Calculated properties

* Mg$_3$Zn$_3$Se$_2$Te$_4$ [Cm], on the lattice of Cd3Mg3Se2Te4: HSE06 theoretical lowest direct band-gap energy E$_{dir}$ 2.036 eV
* Ag$_2$Cs$_3$Cl$_3$IBr [I$\bar{4}$m2]: r2SCAN atomic volume 39 Å³/atom
* pyrite-type platinum dinitride: PBEsol conduction-band effective mass 0.70 m_0
* SnGaPt$_2$Ca [P4/nmm]: SOGGA formation energy per atom -0.8 eV per atom
* Bi$_6$Sn$_3$Ce$_2$La [C2/m]: PBEsol DOS within ~0.4 eV of E$_F$ 1.652 states/eV per atom
* cubic barium metatitanate: PBEsol (remark: doubtful) lowest optical-branch frequency at the BZ center (negative for an imaginary mode) -176.8 cm⁻¹
* Cu2ZnPbS4 [I-42m]: r2SCAN formation energy per atom -0.5 eV per atom
* TlFe$_5$ [P4/mmm]: r2SCAN magnetic moment per atom 2.2 μB per atom
* CdH$_2$ [Pbcn]: PBEsol conduction-band effective mass 0.24 m_0
* In$_3$Y$_6$O$_2$ [I4/mmm]: PBEsol DOS within ~0.4 eV of E$_F$ 0.543 states/eV per atom, Voigt–Reuss–Hill shear modulus 32.04 GPa, isotropic Young's modulus in the Voigt–Reuss–Hill (VRH) scheme 83.64 GPa, elastic tensor component C$_{11}$ 115.2 GPa, elastic tensor component C$_{12}$ 56.39 GPa, elastic tensor component C$_{13}$ 48.74 GPa
* Sc5P4Sb [R-3m]: SevenNet-l3i5 (machine-learned potential) elastic tensor component C$_{44}$ 36.66 GPa, Poisson's ratio (Voigt–Reuss–Hill average) 0.340, v$_L$ (polycrystal) 5.817 km/s, polycrystalline shear wave velocity 2.867 km/s, θ$_D$ from the mean sound velocity 353.5 K
* Cu$_2$Co$_2$Ti$_3$ [I4/mmm], at 9 GPa: PBEsol (remark: doubtful) DOS within ~0.2 eV of E$_F$ 0.815 states/eV per atom, largest single-site spin moment (m$_{max}$) 0.176 μB
* Ir$_{10}$VNb [C2/m]: PET-MAD-S 1.6 (machine-learned potential) (remark: without LO-TO splitting) ω$_{max}$(Γ) 239 cm⁻¹
* Au$_5$Nb [Cmmm], +2% biaxial strain in the (001) plane, other dimensions held: MS0 DOS within ~0.2 eV of E$_F$ 0.761 states/eV per atom, E$_{strained}$ − E$_{unstrained}$ 14.55 meV atom⁻¹, average in-plane stress (tensile positive) 6.620 GPa
* PbHgF$_6$ [P$\bar{3}$]: SevenNet-0 (machine-learned potential) lowest optical-branch frequency at the BZ center (negative for an imaginary mode) 29.52 cm⁻¹
* GeBiSbTe4, sheet: r2SCAN formation energy per atom -0.1 eV per atom